First-principles data

Formula	System	Functional	Remark	Result
the reaction CH3C(CH3)N* + O* → CH3C(CH2)N* + OH* on Mo(110)	-	harmonic transition-state theory on rev-vdW-DF2	this method missed its lab check on barriers	log10 k_fwd (s⁻¹ per site, unit coverages) at 200 °C 0.0; log10 k_fwd (s⁻¹ per site, unit coverages) at 300 °C 2.2; log10 k_fwd (s⁻¹ per site, unit coverages) at 400 °C 3.7; common logarithm of the rate constant of the back reaction in s⁻¹ per site, at 300 °C and unit coverages 6.6
the reaction HCOOH* → HCOO* + H* on Ru(0001) precovered with 9.8 CO per nm²	1.02 nm² cell	harmonic transition-state theory on r2SCAN+rVV10//rev-vdW-DF2	the same calculation in rev-vdW-DF2 missed its lab check on clean surfaces' barriers	log10 of the forward rate constant in s⁻¹ at 200 °C 6.0; log10 of the forward rate constant in s⁻¹ at 300 °C 7.2; log10 of the forward rate constant in s⁻¹ at 400 °C 8.0; common logarithm of the rate constant of the back reaction in s⁻¹ per site, at 300 °C and unit coverages 2.0